Computed values

According to ωB97M-V//r²SCAN+rVV10 with a CCSD(T) cluster correction, the reaction N-SiH(NMe2)2* + H → N-SiH(NMe2)(NMeCH2)* + H2 (hydrogen abstraction by a radical; following N-H* + SiH(NMe2)3 → N-SiH(NMe2)2* + HNMe2; the grafted Si is bonded to one NH of the surface) on β-Si3N4(0001) with 6.0 surface NH2 and 6.0 surface NH species per square nanometre (1.50 nm² cell) (remark: not checked against measurements) has an adsorption energy before reaction (negative if bound) of 0.16 eV, a reaction energy (from the separated reactants to the separated products) of -0.48 eV, a reaction energy (from the separated reactants to the adsorbed products, before desorption) of -0.51 eV and a desorption energy of the gaseous product of 0.03 eV. At the HSE06-D3(BJ)//r²SCAN+rVV10 with a CCSD(T) cluster correction level, the etch step (*Si)2SiF2 + H2O(g) → (*Si)SiF2(OH) + *SiH (H2O breaking the Si-Si back bond; once the site has reacted with 1 F2) on dimerized Si(100)-(2×1) with one terminal Si-F bond per dimer atom (1.18 nm² cell) (remark: not checked against measurements) shows an adsorption energy before reaction (negative if bound) of -0.47 eV and a reaction energy (from the separated reactants to the product) of -1.04 eV. At the RPBE//r²SCAN+rVV10 level, the reaction SiHCl3(g) + H* → SiHCl2* + HCl(g) (exchange with a surface group; the two bonds swap partners) at a surface Ge atom next to Ge on Si(001)-(2×1):H (2.36 nm² cell) (remark: not checked against measurements) shows an adsorption energy before reaction (negative if bound) of 0.24 eV, a reaction energy (from the separated reactants to the separated products) of 0.80 eV, a reaction energy (from the separated reactants to the adsorbed products, before desorption) of 1.15 eV and a desorption energy of the gaseous product of -0.35 eV. According to HSE06-D3(BJ)//r²SCAN+rVV10, the etch step Cl2(g) → Cl (held as an anion, near the surface but with no covalent bond to it) + Cl (on 1 Se) (Cl2 breaking its Cl-Cl bond) on monolayer MoSe2 (1.51 nm² cell) (remark: not checked against measurements) has an adsorption energy before reaction (negative if bound) of -0.34 eV and a reaction energy (from the separated reactants to the product) of 0.57 eV. According to RPBE//r²SCAN+rVV10, the etch step (*NH)(*O)2SiF + HF(g) → (*NH)(*O)SiF2 + *OH (HF breaking the Si-O back bond; NH in place of one of the site's O neighbours) on hydroxylated α-cristobalite SiO2(101) (4.9 OH/nm², single silanols) (1.63 nm² cell) (remark: not checked against measurements) has an adsorption energy before reaction (negative if bound) of -0.37 eV, a reaction energy (from the separated reactants to the product) of 0.62 eV and a reaction energy (from the separated reactants to the product, at the best site found) of -0.04 eV. At the r²SCAN+rVV10 level, the reaction Ge2H6(g) → GeH3* + GeH3* (dissociative adsorption; GeH3 goes to the Ge atom and GeH3 to the Si atom) at the two atoms of one dimer (bare Si and bare Ge) on otherwise H-covered Si0.75Ge0.25(001)-2×1, strained to the lattice of Si (−1.0%) (2.36 nm² cell) (remark: not checked against measurements; one random arrangement of the alloy) shows an adsorption energy before reaction (negative if bound) of -0.59 eV and a reaction energy (from the separated reactants to the product, at the best site found) of -2.39 eV. At the HSE06-D3(BJ)//r²SCAN+rVV10 level, the etch step (*Ge)(*GeH)2GeH + H2O(g) → (*Ge)(*GeH)GeH(OH) + *GeH2 (H2O breaking the Ge-Ge chain bond) on H-terminated Ge(110) (one H per surface Ge atom) (1.36 nm² cell) (remark: not checked against measurements) shows an adsorption energy before reaction (negative if bound) of -0.13 eV and a reaction energy (from the separated reactants to the product) of 1.04 eV. At the HSE06-D3(BJ)//r²SCAN+rVV10 level, the reaction O-H* + InMe3 → O-InMe2* + CH4 (first ligand exchange) on bixbyite-structure In2O3(111) surface hydroxylated with 3.4 bridge-bonded OH per nm² (1.78 nm² cell) (remark: not checked against measurements) shows an adsorption energy before reaction (negative if bound) of -1.59 eV, a reaction energy (from the separated reactants to the separated products) of -1.22 eV, a reaction energy (from the separated reactants to the separated products, at the best site found) of -2.14 eV, a reaction energy (from the separated reactants to the adsorbed products, before desorption) of -1.50 eV and a desorption energy of the gaseous product of 0.29 eV. At the r²SCAN+rVV10 level, the reaction SiH3(g) + H* → SiH4(g) (abstraction by a radical) at a surface Si atom on H-covered 4H-SiC(11-20) (1.07 nm² cell) (remark: not checked against measurements) shows an adsorption energy before reaction (negative if bound) of -0.19 eV, a reaction energy (from the separated reactants to the separated products) of -0.09 eV, a reaction energy (from the separated reactants to the adsorbed products, before desorption) of -0.26 eV and a desorption energy of the gaseous product of 0.18 eV. At the rev-vdW-DF2//r²SCAN+rVV10 level, the reaction O-InMe2* + H2O → O-InMe(OH)* + CH4 (co-reactant's ligand exchange; following O-H* + InMe3 → O-InMe2* + CH4; the grafted In is bonded to one O and one OH of the surface) on hydroxylated rutile SnO2(110) with 4.7 terminal OH and 4.7 μ-OH per nm² (1.29 nm² cell) (remark: not checked against measurements; sensitive to the slab's thickness) shows an adsorption energy before reaction (negative if bound) of -0.71 eV, a reaction energy (from the separated reactants to the separated products) of -0.93 eV, a reaction energy (from the separated reactants to the adsorbed products, before desorption) of -1.06 eV and a desorption energy of the gaseous product of 0.13 eV. According to r²SCAN+rVV10, the etch step SF6(g) → 3 F (each on 1 W) + SF3 (near the surface, with no covalent bond to it), where the SF3 is held as a cation (SF6 breaking its S-F bond) on clean W(110) (1.13 nm² cell) (remark: not checked against measurements) has an adsorption energy before reaction (negative if bound) of -0.28 eV and a reaction energy (from the separated reactants to the product) of -4.28 eV. At the RPBE//r²SCAN+rVV10 level, the etch step *GaF3 + HF(g) → *GaF3-F + H (on 1 O) (HF splitting its H-F bond) on fluorinated β-Ga2O3(010), with 2.9 terminal F and 8.7 bridging F per nm² (1.37 nm² cell) (remark: not checked against measurements; the surface is metastable, as it has a lower form) shows an adsorption energy before reaction (negative if bound) of -0.72 eV and a reaction energy (from the separated reactants to the product) of -0.33 eV.